Calculated properties

Task: estimate the DFT-PBEsol result for Li₈Na₄Hg₃Pb (space group #221) (remark: doubtful).
Answer: ΔE_mix vs. Fm3̄m Li₂NaPb and Fm3̄m Li₂NaHg 7.758 meV/atom